Relaxed structures from a DFT study of Si on Hf's site near the interface of amorphous HfO2 on amorphous InGaZn4O7

They can include metastable forms and reference structures, such as a clean host or a free molecule. Learned potentials proposed many of the starting structures, and made any amorphous part.

A periodic cell (Ga11Hf39In11O157SiZn44), relaxed in r2SCAN:
263
Lattice="11 0 0 0 11 0 0 0 26.5684" pbc="T T T"
O 4.389 8.573 0.165
O 10.934 7.092 0.557
O 2.939 6.445 0.675
O 9.71 9.475 0.843
In 1.442 2.485 0.851
O 6.769 8.942 0.936
Zn 7.34 7.083 1.132
Zn 0.152 10.758 1.064
O 6.173 5.529 1.308
Zn 5.898 1.763 1.442
O 1.26 4.448 1.49
Zn 2.858 8.346 1.481
O 1.865 9.948 1.466
O 5.153 10.954 1.518
In 7.993 10.485 1.602
O 10.841 1.549 2.021
Zn 4.439 6.014 1.983
Zn 3.313 0.046 2.173
Zn 10.167 7.92 2.185
O 7.801 1.432 2.295
O 2.61 1.847 2.477
O 5.381 3.241 2.535
Zn 5.538 9.127 2.541
O 8.886 4.13 2.684
Zn 6.909 4.359 2.715
Ga 9.29 2.367 2.773
O 8.424 7.269 2.778
O 4.227 7.798 2.883
Zn 1.471 5.195 3.214
O 3.453 5.42 3.599
O 0.121 6.54 3.639
O 7.035 9.973 3.585
Zn 0.977 1.859 3.727
In 3.729 3.224 3.72
O 10.26 9.205 3.882
O 3.984 10.62 4.027
In 9.031 5.738 4.125
Zn 5.787 0.278 4.382
O 1.716 3.544 4.421
O 9.965 1.911 4.508
Zn 8.221 8.755 4.499
O 7.072 4.936 4.616
Ga 3.596 7.042 4.629
O 2.194 8.401 4.558
Zn 10.157 10.972 4.696
Ga 0.412 7.994 4.751
O 5.037 2.118 5.014
O 1.244 0.316 5.117
Ga 2.735 10.068 5.192
Zn 6.376 3.417 5.499
O 8.301 7.238 5.665
O 5.059 7.428 5.675
Zn 1.06 4.731 5.882
O 10.06 5.011 5.859
Zn 9.571 3.117 6.106
Zn 6.538 6.213 6.121
O 8.888 10.424 6.059
O 2.4 6.14 6.189
O 6.012 10.917 6.375
O 0.114 8.003 6.562
Ga 1.153 1.384 6.669
Zn 4.651 1.369 6.743
O 7.779 2.474 6.691
Zn 5.373 9.034 6.709
Ga 7.707 0.567 6.903
O 0.477 3.057 6.902
O 5.354 4.572 6.871
O 3.301 9.523 6.899
In 9.484 6.63 7.328
Zn 10.218 9.646 7.333
O 2.837 1.148 7.366
Zn 3.716 5.383 7.465
Zn 2.004 7.757 7.524
O 0.025 0.404 7.756
O 7.639 5.609 7.965
O 6.371 8.399 8.258
In 6.531 3.759 8.447
O 5.177 2.104 8.469
Ga 2.697 10.534 8.492
O 7.77 0.367 8.717
Zn 0.704 3.994 8.665
O 10.76 5.688 8.729
O 3.472 6.979 8.739
O 9.402 8.487 8.708
O 1.44 9.203 8.82
O 2.652 4.246 8.896
Zn 3.318 2.449 9.263
Zn 4.661 8.386 9.389
Zn 5.791 0.65 9.526
Ga 0.271 1.008 9.501
O 4.242 10.309 9.609
In 6.837 6.53 9.662
O 2.091 0.863 9.828
O 10.795 2.722 9.79
In 7.718 9.455 9.752
O 5.35 5.052 10.057
In 10.904 9.008 10.244
O 7.26 3.224 10.364
In 3.32 5.666 10.438
O 10.152 0 10.533
Zn 8.261 1.486 10.478
Ga 10.371 5.988 10.485
O 6.186 8.215 10.725
O 8.526 6.09 10.875
O 6.885 0.129 11.021
O 4.083 2.205 11.098
O 0.592 7.247 11.068
Zn 5.568 3.513 11.445
O 8.975 8.849 11.444
In 3.495 0.054 11.54
Zn 10.898 2.807 11.724
Zn 8.494 4.263 11.732
O 3.772 7.346 11.692
O 10.576 4.728 11.801
O 1.741 9.978 11.981
O 9.043 2.312 12.097
O 2.445 4.72 12.128
Zn 2.081 8.114 12.15
Zn 9.528 10.512 12.328
Ga 5.344 8.023 12.407
Zn 2.726 2.703 12.454
Zn 8.388 7.375 12.564
O 5.002 9.806 12.821
Zn 6.459 0.136 12.894
O 0.97 1.906 13.008
O 6.582 6.851 12.991
Zn 0.791 5.511 13.092
O 5.101 4.097 13.286
O 3.715 0.955 13.472
O 8.305 0.254 13.609
O 8.166 4.285 13.727
Zn 1.171 10.838 13.699
O 6.468 1.929 13.786
Ga 8.326 2.271 13.821
Zn 3.448 4.975 13.825
O 1.592 7.189 13.78
O 10.427 9.817 13.944
Zn 6.454 5.258 14.045
O 9.473 6.822 14.104
Zn 10.922 8.037 14.447
O 2.822 3.132 14.471
Zn 4.167 10.316 14.614
Hf 4.752 2.287 14.737
O 0.059 4.514 14.692
O 4.788 8.004 14.937
Hf 0.886 2.65 15.008
O 7.407 8.812 14.977
O 2.355 9.678 14.959
O 9.606 2.236 15.234
Hf 9.289 5.226 15.291
Hf 8.752 10.195 15.283
O 2.978 5.681 15.529
Hf 2.744 7.676 15.493
O 0.879 0.726 15.564
Si 6.256 7.887 15.725
O 6.894 6.335 15.774
O 4.909 0.594 16.007
O 4.987 3.751 16.12
O 0.814 7.806 16.262
O 7.701 0.482 16.428
O 7.989 4.023 16.358
O 10.102 9.572 16.619
O 1.683 3.224 16.833
Hf 1.288 10.206 16.849
Hf 8.731 2.191 17.149
O 6.015 8.768 17.108
Hf 3.273 4.558 17.211
O 9.724 6.005 17.212
O 4.918 6.298 17.318
O 2.929 8.737 17.272
Hf 6.406 4.803 17.441
Hf 5.926 10.857 17.647
Hf 10.447 7.783 17.748
O 1.94 0.631 18.034
O 10.127 0.935 18.143
O 10.168 3.447 18.124
O 7.244 2.807 18.357
O 2.67 6.094 18.385
Hf 0.858 2.203 18.503
Hf 4.189 7.711 18.474
O 4.784 4.112 18.576
O 0.408 9.44 18.715
O 7.53 5.798 18.843
O 8.824 8.525 18.844
O 4.747 9.777 18.936
O 7.48 0.092 18.952
O 5.125 1.373 19.211
Hf 9.332 4.948 19.249
O 2.253 3.665 19.277
O 0.368 6.954 19.433
Hf 9.396 10.508 19.479
O 5.639 7.377 19.907
Hf 7.154 1.868 20.247
Hf 4.148 3.122 20.157
Hf 1.79 5.52 20.164
Hf 7.656 7.658 20.264
O 0.587 1.918 20.525
O 8.533 3.572 20.472
O 2.912 7.544 20.468
Hf 1.127 8.732 20.454
O 2.416 10.273 20.536
Hf 4.374 10.879 20.531
O 8.969 1.056 20.727
O 10.875 4.643 20.697
O 8.965 6.356 20.927
O 5.883 3.283 21.139
O 10.881 10.289 21.06
O 3.337 1.553 21.223
O 3.546 4.914 21.199
O 8.388 9.439 21.23
O 6.178 0.42 21.418
Hf 9.955 2.629 21.602
Hf 4.728 7.348 21.734
Hf 1.572 0.641 21.837
O 4.691 9.398 21.938
O 10.939 7.933 22.102
O 6.724 7.946 22.193
O 1.402 5.924 22.299
Hf 10.191 5.846 22.477
O 7.903 2.441 22.707
O 5.754 5.805 22.665
Hf 9.852 9.782 22.818
Hf 6.558 9.998 22.77
O 10.821 1.113 22.937
O 1.774 3.26 22.988
Hf 6.573 3.983 22.963
O 1.693 9.639 22.971
O 10.315 3.885 23.188
Hf 3.007 4.671 23.185
O 8.283 5.426 23.435
O 3.527 7.188 23.364
Hf 1.494 7.652 23.528
O 4.643 3.43 23.637
O 8.28 10.82 23.56
O 2.314 0.959 23.787
O 8.815 8.206 23.791
Hf 7.097 7.008 24.113
O 5.735 0.519 24.222
Hf 0.565 2.425 24.48
O 10.921 6.649 24.503
O 6.016 8.809 24.533
Hf 7.778 1.448 24.677
O 10.81 9.575 24.688
Hf 4.062 1.837 24.857
Zn 9.158 4.078 24.906
O 2.427 5.646 24.887
O 7.196 3.526 24.973
Hf 1.839 10.388 25.008
O 9.563 2.041 25.115
O 5.57 6.052 25.261
O 2.155 8.374 25.31
Hf 3.902 7.125 25.504
O 2.415 2.852 25.606
O 0.003 4.046 25.746
Hf 9.822 8.062 25.66
O 3.664 10.972 25.742
O 8.169 6.95 25.921
O 0.812 0.83 26.044
Hf 5.556 10.13 26.092
O 7.294 0.324 26.319
Zn 5.916 4.351 26.28
O 5.138 2.537 26.356
Hf 1.074 5.611 26.433

A periodic cell (Ga11Hf39In11O157SiZn44), relaxed in r2SCAN:
263
Lattice="11 0 0 0 11 0 0 0 26.5684" pbc="T T T"
O 4.348 8.571 0.202
O 10.942 7.099 0.54
O 2.933 6.441 0.669
O 9.703 9.479 0.811
In 1.425 2.483 0.853
O 6.729 8.935 0.961
Zn 7.332 7.085 1.13
Zn 0.15 10.755 1.054
O 6.169 5.529 1.304
Zn 5.896 1.768 1.453
O 1.256 4.448 1.483
Zn 2.832 8.328 1.515
O 1.842 9.933 1.49
O 5.141 10.962 1.542
In 7.979 10.469 1.59
O 10.83 1.544 2.004
Zn 4.432 6.004 1.984
Zn 3.293 0.035 2.184
Zn 10.161 7.918 2.175
O 7.801 1.426 2.25
O 2.598 1.839 2.471
O 5.366 3.242 2.539
Zn 5.525 9.113 2.586
O 8.874 4.123 2.675
Zn 6.897 4.359 2.712
Ga 9.279 2.36 2.764
O 8.423 7.262 2.759
O 4.214 7.779 2.897
Zn 1.461 5.189 3.212
O 3.442 5.403 3.591
O 0.112 6.537 3.627
O 7.032 9.978 3.588
Zn 0.962 1.845 3.723
In 3.714 3.214 3.726
O 10.249 9.202 3.872
O 3.972 10.594 4.028
In 9.017 5.74 4.116
Zn 5.768 0.267 4.391
O 1.696 3.533 4.407
O 9.949 1.897 4.493
Zn 8.22 8.783 4.534
O 7.062 4.926 4.613
Ga 3.574 7.021 4.639
O 2.181 8.394 4.551
Ga 0.4 7.989 4.745
Zn 10.15 10.961 4.707
O 5.018 2.094 5.015
O 1.231 0.307 5.111
Ga 2.721 10.056 5.2
Zn 6.367 3.395 5.478
O 8.297 7.237 5.65
O 5.044 7.406 5.679
O 10.037 5 5.847
Zn 1.034 4.721 5.866
Zn 9.55 3.104 6.098
Zn 6.529 6.201 6.121
O 8.875 10.399 6.064
O 2.375 6.127 6.158
O 5.994 10.892 6.375
O 0.104 7.999 6.555
Ga 1.138 1.377 6.667
O 7.761 2.443 6.669
Zn 5.353 9.008 6.725
Zn 4.639 1.35 6.756
O 5.307 4.53 6.838
Ga 7.685 0.542 6.903
O 0.46 3.051 6.883
O 3.285 9.507 6.904
In 9.464 6.624 7.323
O 2.817 1.126 7.36
Zn 3.691 5.378 7.433
Zn 10.221 9.634 7.356
Zn 1.973 7.756 7.528
O 10.998 0.404 7.745
O 7.596 5.604 7.918
O 6.362 8.381 8.267
In 6.468 3.752 8.417
O 5.145 2.058 8.493
Ga 2.693 10.522 8.503
Zn 0.683 4.011 8.645
O 7.735 0.344 8.721
O 10.769 5.719 8.711
O 3.456 6.973 8.688
O 9.404 8.472 8.722
O 1.413 9.211 8.828
O 2.638 4.228 8.887
Zn 3.297 2.43 9.281
Zn 4.642 8.371 9.399
Ga 0.266 1 9.491
Zn 5.778 0.625 9.593
O 4.229 10.295 9.629
In 6.836 6.52 9.652
O 2.083 0.851 9.833
O 10.806 2.719 9.75
In 7.735 9.43 9.779
O 5.327 5.058 10.055
O 7.188 3.197 10.29
In 10.904 9.017 10.291
Zn 8.239 1.478 10.374
In 3.296 5.664 10.391
O 10.146 0.013 10.536
Ga 10.35 6.036 10.469
O 6.19 8.208 10.726
O 8.515 6.077 10.825
O 6.929 0.077 11.073
O 4.067 2.177 11.13
O 0.621 7.24 11.078
Zn 5.556 3.49 11.407
O 9.008 8.86 11.466
In 3.469 0.048 11.577
O 3.723 7.371 11.573
Zn 10.884 2.813 11.685
Zn 8.512 4.319 11.651
O 10.63 4.743 11.739
O 8.982 2.402 11.908
O 1.707 9.996 12.021
O 2.583 4.729 12.165
Zn 2.08 8.138 12.184
Ga 5.29 7.976 12.349
Zn 9.539 10.546 12.369
Zn 2.739 2.711 12.493
O 4.815 9.714 12.792
Zn 8.259 7.685 12.886
Zn 6.523 10.749 12.935
O 0.982 1.988 12.985
Zn 0.895 5.519 12.981
O 6.5 6.811 12.983
O 5.234 3.963 13.333
O 3.689 0.927 13.553
Ga 8.221 2.273 13.604
O 6.504 1.602 13.701
O 8.226 4.159 13.742
O 1.644 7.19 13.815
Zn 1.123 10.748 13.758
O 9.226 0.777 13.894
Zn 3.574 4.945 13.858
O 7.597 9.414 13.899
O 10.47 9.607 13.886
Zn 6.563 5.231 14.025
O 9.337 6.677 14.264
Zn 10.842 7.829 14.471
O 2.912 3.151 14.56
O 0.257 4.599 14.581
Hf 4.82 2.228 14.693
Zn 4.126 10.231 14.652
Hf 0.886 2.665 14.974
O 4.667 8.142 15.14
O 2.282 9.656 15.111
Hf 8.856 10.246 15.15
Hf 9.424 4.964 15.374
O 0.775 0.711 15.509
O 3.23 5.729 15.578
Hf 2.585 7.655 15.612
O 6.78 6.292 15.737
O 9.951 2.822 15.764
O 4.996 0.558 15.992
Si 5.908 7.652 16.093
O 5.003 3.686 16.194
O 7.837 0.658 16.279
O 0.709 7.511 16.304
O 7.846 3.923 16.355
O 10.051 9.405 16.539
O 6.695 9.018 16.576
O 1.643 3.234 16.837
Hf 1.166 10.289 16.912
Hf 3.25 4.434 17.13
Hf 8.773 2.22 17.309
O 9.672 5.841 17.304
O 5.171 6.896 17.377
Hf 6.204 10.82 17.405
Hf 6.439 4.865 17.454
O 2.706 8.764 17.458
Hf 10.337 7.687 17.759
O 2.038 0.649 17.991
O 10.302 0.844 18.028
O 2.775 6.075 18.314
Hf 0.908 2.197 18.486
O 10.143 3.327 18.513
O 4.796 4.326 18.559
O 7.529 3.274 18.686
Hf 3.948 7.806 18.682
O 0.253 9.449 18.728
O 4.956 9.779 18.697
O 7.652 0.468 18.788
O 8.714 8.597 18.773
O 7.455 5.97 18.854
O 5.218 1.547 19.209
O 2.303 3.686 19.22
Hf 9.04 4.796 19.397
O 0.451 7.012 19.415
Hf 9.442 10.531 19.469
O 5.574 7.474 19.952
Hf 4.197 3.17 20.107
Hf 1.779 5.525 20.13
Hf 7.632 7.714 20.242
Hf 4.447 10.926 20.316
Hf 7.203 1.961 20.443
Hf 1.095 8.756 20.436
O 2.491 10.234 20.398
O 0.797 1.894 20.494
O 2.879 7.523 20.507
O 9.099 1.204 20.687
O 10.873 4.657 20.69
O 8.955 6.399 20.896
O 8.492 3.705 21.009
O 5.865 3.416 21.134
O 8.513 9.465 21.117
O 10.943 10.346 21.071
O 3.434 1.526 21.171
O 3.521 4.933 21.182
O 6.234 0.334 21.268
Hf 10.235 2.673 21.534
Hf 1.7 0.576 21.829
Hf 4.756 7.424 21.788
O 4.633 9.487 21.867
O 10.936 7.959 22.082
O 6.735 8.084 22.207
O 1.38 5.931 22.283
Hf 10.173 5.843 22.46
O 7.491 2.211 22.746
O 5.798 5.891 22.662
Hf 9.805 9.777 22.778
Hf 6.384 10.098 22.848
O 10.919 1.173 22.879
O 1.781 9.638 22.922
O 1.786 3.277 22.977
Hf 6.638 4.032 22.96
O 10.32 3.878 23.197
Hf 3.019 4.703 23.162
O 3.503 7.177 23.355
O 8.291 5.452 23.451
Hf 1.48 7.663 23.512
O 8.22 10.771 23.543
O 4.665 3.492 23.66
O 2.372 0.962 23.773
O 8.842 8.189 23.765
Hf 7.101 7.055 24.103
O 5.652 0.485 24.227
Hf 0.581 2.431 24.469
O 10.923 6.642 24.491
O 5.895 8.783 24.546
O 10.845 9.564 24.621
Hf 7.748 1.446 24.675
Hf 4.06 1.888 24.865
Zn 9.188 4.076 24.932
O 2.434 5.646 24.886
O 9.563 2.001 25.022
O 7.264 3.557 24.981
Hf 1.861 10.398 24.991
O 5.58 6.063 25.258
O 2.166 8.388 25.289
Hf 3.907 7.134 25.502
O 2.419 2.861 25.618
Hf 9.841 8.075 25.641
O 3.638 0.017 25.795
O -0.001 4.025 25.759
O 8.162 7.015 25.915
O 0.81 0.826 26.018
Hf 5.5 10.125 26.146
O 7.26 0.281 26.292
O 5.203 2.539 26.334
Zn 5.946 4.371 26.263
Hf 1.081 5.611 26.428

A periodic cell (Ga11Hf39In11O157SiZn44, charge +1, net moment 1 μB), relaxed in r2SCAN:
263
Lattice="11 0 0 0 11 0 0 0 26.5684" pbc="T T T"
O 4.396 8.564 0.19
O 10.956 7.078 0.542
O 2.965 6.434 0.671
O 9.728 9.456 0.839
In 1.46 2.462 0.865
O 6.778 8.93 0.944
Zn 7.353 7.07 1.117
Zn 0.177 10.734 1.059
O 6.182 5.516 1.301
Zn 5.901 1.76 1.46
O 1.279 4.433 1.484
Zn 2.87 8.319 1.5
O 1.872 9.918 1.512
O 5.164 10.947 1.53
In 8.009 10.473 1.587
O 10.853 1.529 2.021
Zn 4.447 5.989 1.997
Zn 3.324 0.021 2.191
Zn 10.175 7.894 2.175
O 7.811 1.419 2.266
O 2.622 1.822 2.492
Zn 5.551 9.101 2.544
O 5.386 3.231 2.564
O 8.892 4.11 2.684
Zn 6.918 4.348 2.704
Ga 9.297 2.346 2.762
O 8.43 7.244 2.78
O 4.249 7.769 2.917
Zn 1.478 5.168 3.215
O 3.458 5.397 3.619
O 0.119 6.505 3.646
O 7.046 9.956 3.587
Zn 0.977 1.827 3.732
In 3.731 3.195 3.74
O 10.255 9.169 3.894
O 3.983 10.577 4.045
In 9.035 5.708 4.126
Zn 5.784 0.205 4.423
O 1.713 3.516 4.426
O 9.953 1.876 4.502
Zn 8.214 8.704 4.475
O 7.073 4.902 4.62
O 2.19 8.359 4.577
Ga 3.599 7.015 4.654
Zn 10.137 10.939 4.692
Ga 0.405 7.958 4.761
O 5.043 2.055 5.026
O 1.242 0.284 5.117
Ga 2.72 10.032 5.194
Zn 6.369 3.373 5.477
O 8.275 7.21 5.679
O 5.041 7.399 5.757
Zn 1.048 4.695 5.885
O 10.043 4.973 5.868
Zn 9.557 3.072 6.095
Zn 6.526 6.162 6.114
O 8.872 10.402 6.066
O 2.388 6.103 6.21
O 5.986 10.836 6.435
O 0.095 7.962 6.573
Ga 1.15 1.339 6.671
O 7.76 2.436 6.706
Zn 4.639 1.325 6.753
Zn 5.263 8.985 6.841
Ga 7.686 0.526 6.917
O 0.459 3.005 6.893
O 5.341 4.521 6.867
O 3.264 9.498 6.919
In 9.464 6.586 7.332
Zn 10.184 9.599 7.326
O 2.829 1.121 7.399
Zn 3.712 5.348 7.473
Zn 1.972 7.696 7.55
O 0.043 0.329 7.754
O 7.602 5.602 7.989
In 6.534 3.708 8.426
O 5.178 2.055 8.48
O 6.24 8.376 8.467
Ga 2.667 10.486 8.514
O 7.76 0.323 8.731
Zn 0.68 3.938 8.65
O 10.766 5.652 8.715
O 9.368 8.45 8.714
O 3.448 6.933 8.769
O 2.623 4.199 8.892
O 1.444 9.133 8.865
Zn 3.299 2.405 9.235
Zn 5.758 0.577 9.522
Ga 0.237 0.958 9.49
In 6.823 6.444 9.74
Zn 4.522 8.301 9.705
O 4.201 10.259 9.663
O 2.054 0.822 9.842
O 10.742 2.669 9.762
In 7.745 9.44 9.81
O 5.313 5.004 10.069
In 10.889 8.96 10.256
O 7.261 3.204 10.364
In 3.282 5.61 10.435
Zn 8.23 1.45 10.456
Ga 10.387 5.927 10.473
O 10.125 10.948 10.527
O 6.242 8.152 10.823
O 8.552 6.036 10.878
O 6.851 0.09 11.027
O 4.038 2.203 11.083
O 0.581 7.197 11.086
Zn 5.546 3.466 11.423
In 3.425 0.064 11.546
O 8.989 8.821 11.464
O 3.804 7.441 11.592
Zn 10.883 2.73 11.694
Zn 8.521 4.184 11.713
O 10.589 4.652 11.774
O 1.704 9.945 12.003
O 9.044 2.191 12.097
Zn 2.062 8.079 12.142
O 2.442 4.746 12.151
Zn 9.501 10.516 12.341
Zn 2.7 2.723 12.443
Zn 8.424 7.325 12.538
Ga 5.24 7.985 12.713
O 6.584 6.765 12.81
Zn 6.414 0.121 12.896
O 4.965 9.805 12.896
O 0.969 1.88 12.991
Zn 0.74 5.479 13.1
O 5.074 4.099 13.267
O 3.71 0.988 13.444
O 8.232 0.152 13.642
O 8.195 4.213 13.687
Zn 1.113 10.782 13.709
O 6.461 1.93 13.759
Ga 8.328 2.196 13.824
O 1.619 7.143 13.774
Zn 3.424 4.978 13.858
O 10.376 9.764 13.944
Zn 6.495 5.187 13.95
O 9.509 6.766 14.041
Zn 10.925 8.003 14.418
O 2.798 3.141 14.465
Zn 4.096 10.414 14.635
Hf 4.742 2.317 14.7
O 0.03 4.479 14.691
O 4.803 7.768 14.756
O 2.365 9.633 14.948
Hf 0.852 2.614 14.982
O 7.354 8.598 15.127
O 9.62 2.145 15.218
Hf 9.251 5.208 15.284
Hf 8.658 10.038 15.288
O 0.912 0.687 15.529
Hf 2.701 7.643 15.514
O 2.97 5.656 15.581
O 7.01 6.146 15.639
Si 6.124 7.643 15.862
O 4.874 0.668 16
O 4.953 3.757 16.119
O 0.789 7.756 16.235
O 8.018 3.912 16.317
O 7.673 0.411 16.405
O 10.09 9.542 16.596
O 1.651 3.179 16.812
Hf 1.269 10.207 16.859
O 5.823 8.876 17.024
Hf 8.746 2.107 17.134
O 5.218 6.587 17.073
Hf 3.231 4.464 17.193
O 9.72 5.98 17.193
O 2.892 8.751 17.274
Hf 6.47 4.742 17.389
Hf 5.913 10.929 17.622
Hf 10.428 7.771 17.731
O 1.943 0.626 18.023
O 10.164 0.899 18.121
O 10.162 3.407 18.104
O 7.245 2.779 18.323
O 2.882 6.119 18.336
Hf 4.31 7.836 18.396
Hf 0.851 2.193 18.508
O 4.818 4.225 18.542
O 0.37 9.44 18.709
O 7.544 5.748 18.795
O 8.785 8.503 18.786
O 7.495 0.114 18.929
O 4.75 9.834 18.941
O 5.128 1.414 19.187
O 2.291 3.705 19.198
Hf 9.355 4.923 19.228
O 0.438 6.963 19.37
Hf 9.401 10.479 19.478
O 5.668 7.396 19.875
Hf 4.194 3.165 20.119
Hf 1.857 5.575 20.113
Hf 7.181 1.868 20.24
Hf 7.684 7.663 20.272
O 8.556 3.558 20.448
Hf 1.152 8.755 20.44
O 0.609 1.945 20.523
O 2.914 7.56 20.482
O 2.429 10.306 20.52
Hf 4.377 10.929 20.534
O 8.991 1.046 20.713
O 10.915 4.665 20.657
O 8.988 6.345 20.896
O 5.911 3.298 21.118
O 10.913 10.314 21.057
O 3.344 1.609 21.191
O 3.574 4.922 21.175
O 8.473 9.402 21.168
O 6.19 0.433 21.407
Hf 9.966 2.623 21.601
Hf 4.738 7.369 21.709
Hf 1.587 0.663 21.834
O 4.673 9.424 21.926
O 10.97 7.937 22.068
O 6.728 8.001 22.187
O 1.433 5.924 22.269
Hf 10.232 5.843 22.443
O 5.794 5.826 22.619
O 7.917 2.445 22.689
Hf 9.861 9.783 22.801
Hf 6.492 10.039 22.819
O 10.839 1.124 22.933
O 1.794 3.266 23.004
Hf 6.591 3.996 22.954
O 1.719 9.645 22.953
O 10.333 3.892 23.166
Hf 3.026 4.682 23.165
O 3.559 7.178 23.347
O 8.302 5.431 23.421
Hf 1.526 7.655 23.502
O 8.272 10.82 23.518
O 4.663 3.441 23.636
O 2.343 0.965 23.777
O 8.836 8.207 23.773
Hf 7.118 7.019 24.088
O 5.729 0.516 24.213
Hf 0.583 2.431 24.485
O 10.952 6.654 24.472
O 5.988 8.8 24.546
Hf 7.801 1.448 24.669
O 10.828 9.577 24.67
Hf 4.068 1.855 24.868
Zn 9.174 4.094 24.884
O 2.458 5.646 24.877
O 7.216 3.52 24.958
Hf 1.857 10.388 24.985
O 9.579 2.04 25.102
O 5.596 6.046 25.235
O 2.19 8.379 25.285
Hf 3.931 7.127 25.497
O 2.426 2.852 25.623
Hf 9.85 8.054 25.64
O 0.011 4.054 25.727
O 3.672 10.981 25.748
O 8.184 6.962 25.905
O 0.83 0.819 26.042
Hf 5.552 10.126 26.116
O 7.31 0.297 26.291
Zn 5.937 4.352 26.263
O 5.164 2.534 26.362
Hf 1.103 5.599 26.426
